DFT results

Formula; Space group; Case; Method; Remark; Result
zinc-blende AlAs; F4̄3m, #216; calculated under the RTA at a temperature of 300 K; r2SCAN + Boltzmann transport (3- and 4-phonon and isotope scattering); -; "phonon frequency (below which 10% of the heat is carried) 0.96 THz; phonon frequency (below which 50% of the heat is carried) 2.6 THz; phonon frequency (below which 90% of the heat is carried) 3.7 THz"
BN; F4̄3m, #216; Sb(B) defect, defects of charge +2 at 1×10²⁰ cm⁻³, 300 K, single-mode relaxation time approximation, no scattering by free electrons or holes; r2SCAN + T-matrix and Boltzmann transport; "this method missed its lab check on dopants that give free carriers; the defect's scattering is probably a little low"; "phonon frequency (below which 50% of the heat is carried) 12 THz; phonon mean free path (below which 50% of the heat is carried) 80 nm"
diamond cubic Si; Fd-3m; Au on Si's site, charge -1, no free-carrier scattering, 1e20 defects/cm³, 300 K, relaxation-time approximation; r2SCAN + T-matrix and Boltzmann transport; "this method missed its lab check on dopants that give free carriers; rough, as its electronic state depends on the k-points; sensitive to a small gap between the defect's levels"; "phonon frequency (below which 50% of the heat is carried) 3.8 THz; phonon mean free path (below which 50% of the heat is carried) 56 nm"
rock-salt MgO; -; B(Mg) defect, charge state +1, off-center B, free-carrier scattering neglected, defect concentration 1×10²⁰ cm⁻³, 300 K, RTA; HSE06 (partly with r2SCAN force constants) + T-matrix and Boltzmann transport; "the same calculation in r2SCAN missed its lab check on dopants that give free carriers; the defect's scattering is probably a little low"; "phonon frequency (below which 50% of the heat is carried) 5.1 THz; phonon mean free path (below which 50% of the heat is carried) 38 nm"
3C-SiC; F4̄3m, #216; Hf(Si) defect, 1e20 neutral defects per cm³ at 300 K, in the relaxation time approximation; PBEsol (partly with r2SCAN force constants) + T-matrix and Boltzmann transport; "the same calculation in r2SCAN missed its lab check; from a small supercell, whose images affect the defect strongly"; "phonon frequency (below which 50% of the heat is carried) 6.4 THz; phonon mean free path (below which 50% of the heat is carried) 67 nm"
ZnInGaO₄; R3m, #160; Fe(In) defect, ordered structure, neutral defect with 5 unpaired electrons, defect concentration 1×10²⁰ cm⁻³, T = 300 K, RTA; PBEsol (partly with r2SCAN force constants) + T-matrix and Boltzmann transport; "the same calculation in r2SCAN missed its lab check; leaves out scattering by the defect's spin or reorientation; the real, disordered material conducts heat much less well"; "phonon frequency (below which 50% of the heat is carried) 1.6 THz; phonon mean free path (below which 50% of the heat is carried) 190 nm"
bixbyite In2O3; Ia-3; K on In's site, S6-symmetric In site, charge -2, no free-carrier scattering, 1e20 defects/cm³, 300 K, relaxation-time approximation; HSE06 (partly with r2SCAN force constants) + T-matrix and Boltzmann transport; "the same calculation in r2SCAN missed its lab check on dopants that give free carriers; the defect's scattering is probably a little low"; "phonon frequency (below which 50% of the heat is carried) 1.4 THz; phonon mean free path (below which 50% of the heat is carried) 120 nm"
zinc-blende InP; F-43m; vacancy on P's site, charge +1, no free-carrier scattering, 1e20 defects/cm³, 300 K, relaxation-time approximation; PBEsol (partly with r2SCAN force constants) + T-matrix and Boltzmann transport; "the same calculation in r2SCAN missed its lab check on dopants that give free carriers; the defect's scattering is probably a little low; a lower structure may have been missed; this charge state may not be the stable one; rough, as an atom is too loosely held to be harmonic"; "phonon frequency (below which 50% of the heat is carried) 1.2 THz; phonon mean free path (below which 50% of the heat is carried) 50 nm"